Computed values

Pt (space group Im-3m, no. 229) was studied in r2SCAN (remark: doubtful), where its ΔE vs. FCC equals 100.5 meV per atom.